DFT results

With rev-vdW-DF2//r2SCAN+rVV10, we obtain for the clean Ir(111) surface after uptake of 3.9 O atoms/nm² (0.76 nm² cell) (remark: r2SCAN+rVV10 missed its lab check on level shifts) a work function Φ of 6.04 eV and a modification-induced work function change, ΔΦ of 0.28 eV.
With HSE06 hybrid DFT, we obtain for Ga on Si's site near the interface of Si3N4 on the polar faces of Al0.25Ga0.75N (1.9 Å into the amorphous Si3N4 from interface 1, the metal face, (0001), of Al0.25Ga0.75N against Si3N4, at a site bonded to 4 N) (remark: one site in one model; includes a wider rearrangement of the stack; involves a charge at which the stack's own anions bond to each other; the defect moves or rebonds away from this site; this method missed its lab check) an Et − Ev (+1/-1), Al0.25Ga0.75N of 1.62 eV, a trap level (+1/-1) below EC of Al0.25Ga0.75N of 2.10 eV, a (+1/-1) charge transition level above the VBM of amorphous Si3N4 of 0.97 eV and a separation between the amorphous Si3N4 conduction-band edge and the +1/-1 trap level, EC − Et of 3.48 eV.
With rev-vdW-DF2, we obtain for the band of the bend of CH bonded to two C and Cu (the 8th highest in wavenumber of 8 such; one mode per cell) at the reacting site after the step RuCp2 → Ru(C5H5)* + C5H5* on bare copper (111) substrate (0.9 nm² cell) (remark: such values missed their lab check in r2SCAN+rVV10; the product may have lower forms) a harm. freq. of 679 cm-1.
With r2SCAN+rVV10, we obtain for the reaction O-AlMe(OiPr)* + OH → O-AlMe(OCMe2)* + H2O (hydrogen abstraction by a radical; following O-H* + AlMe2(OiPr) → O-AlMe(OiPr)* + CH4; the grafted Al is bonded to one O and one OH of the surface) on α-cristobalite SiO2(101) with a single-silanol surface concentration of 4.9 × 10¹⁴ cm⁻² (1.63 nm² cell) (remark: not checked against measurements) a ΔE_rxn (separated reactants → separated products) of -1.15 eV, an energy of reaction with all products still adsorbed, relative to the isolated reactants of -1.83 eV and a volatile by-product desorption energy of 0.67 eV.
Calculations on diffusion of the Ru vacancy along the coincidence interface of RuAl(110) with Ti-terminated TiN(111) (matched at 13:21 surface cells, rotated by 11.3°, TiN strained by 1.7% and -1.2%) with GGA-PBEsol (remark: the same calculation in r2SCAN missed its lab check; an idealized interface) yield a migration barrier along [001] of 2.47 eV, a migration barrier along [1-10] of 2.42 eV, a lowest activation energy for migration along the boundary minus that in the bulk of 0.23 eV and a migration barrier in the easiest direction minus the bulk's, plus the segregation energy of -0.15 eV.
With LAK on r2SCAN geometries, we obtain for an O atom (bonded to 1 Ga and 3 Zn; 2.60 Å from the defect) at an O vacancy holding one H (charge +1; as H on metal; the missing O was bonded to 1 Ga and 3 Zn; nearest metals Zn at 1.9 Å, Ga at 2.0 Å, Zn at 2.0 Å, Zn at 2.4 Å and Zn at 3.1 Å) in a-GaZnO (Ga:Zn = 1:5) (remark: such values missed their lab check; a learned potential made the glass) a ¹⁷O NMR quadrupolar coupling parameter C_Q of 3.28 MHz.
With r2SCAN with HSE06 band edges, we obtain for interstitial potassium in ordered Ga0.25Al0.75P (P-43m) (an ordered alloy, with the pure elements as reservoirs) (remark: a lower state may be missing; not checked against measurements) a defect formation energy E^f for a mid-gap Fermi level of 3.42 eV and a lowest-formation-energy charge state at midgap of 1 e.
Calculations on LiIr3 (Imm2) with r2SCAN+SOC (remark: not checked against measurements) yield a ρ₀λ product along a (constant mean free path approximation) of 5.85 ×10⁻¹⁶ Ω m², a ρ₀λ product along b (constant mean free path approximation) of 12.1 ×10⁻¹⁶ Ω m², a product of bulk resistivity and electron mean free path for current along c, with constant mean free path of 9.96 ×10⁻¹⁶ Ω m² and a direction-averaged ρ₀λ product (constant mean free path approximation) of 8.48 ×10⁻¹⁶ Ω m².
With harmonic transition-state theory on optB88-vdW//rev-vdW-DF2, we obtain for the reaction Co(CO)3(NO)* → Co(CO)2(NO)* + CO* on Al/Co-terminated CoAl(110) precovered with 4.4 CH3 per nm² (0.91 nm² cell) (remark: the same calculation in rev-vdW-DF2 missed its lab check on clean surfaces' barriers; the saddle has no imaginary mode on a rigid slab; the layer rearranges into a higher form than its reference, and a lower one may exist; may be too fast, as any rise to the separated fragments isn't counted; further bonds break past the saddle) a log10 of the reactive sticking coefficient at 300 °C, neglecting site blocking by the layer of 0.0.
With HSE06 hybrid DFT, we obtain for a zirconium dopant on an yttrium site paired with a fluorine dopant on an oxygen site in bixbyite Y2O3 (in its lowest form at each charge) (remark: not checked against measurements) a relaxation volume for q = -1, EF at the VBM of 3.8 Å3 and a charge-state -1 relaxation volume, Fermi level pinned to the conduction band edge of -0.8 Å3.
Calculations on a C atom (in C7H12NZr; bonded to H, 2 C and Zr; one of 5 alike) of the adsorbed product of the step O-Zr(C5H5)(NMe2)2* → O-ZrH(C5H5)(NMe2)* + MeN=CH2 (earlier: ZrCp(NMe2)3 binds at O-H and loses NMe2 as HNMe2) on hydroxylated monoclinic ZrO2(-111), with 4.5 bridging OH per nm² (coverage 0.75 per nm²) with r2SCAN ΔSCF on r2SCAN+rVV10 geometries (remark: not checked against measurements; the product may have lower forms) yield a ΔBE(C 1s) vs. gas-phase ZrCp(NMe2)3 C bonded to H, 2 C and Zr of -0.58 eV, an initial-state part of the C 1s shift (relative to C bonded to H, 2 C and Zr in gaseous ZrCp(NMe2)3) of 0.25 eV and a final-state (screening) part of the C 1s shift (relative to C bonded to H, 2 C and Zr in gaseous ZrCp(NMe2)3) of -0.83 eV.
Calculations on a Nb atom (in Cl4Nb; bonded to 4 Cl, and to 2 O of the surface) of reacted NbCl5 (split into Cl4Nb (on Hf and O) and Cl (on Hf)) on clean monoclinic HfO2(-111) surface (coverage 0.76 per nm²) with HSE06 ΔSCF on r2SCAN+rVV10 geometries (remark: not checked against measurements; other products may be lower; less sure, as electrons probably drifted into a level that the hole pulls down; less sure for a transition metal in a compound) yield a Nb 3d5/2 chemical shift referenced to the niobium atom bonded to 5 Cl in the free NbCl5 molecule of -1.86 eV.